BiCu3S4 [Pmn2_1] / r2SCAN / bulk modulus B: 74 GPa
RuPt15Si8 [F-43m] / r2SCAN / bulk modulus B: 233 GPa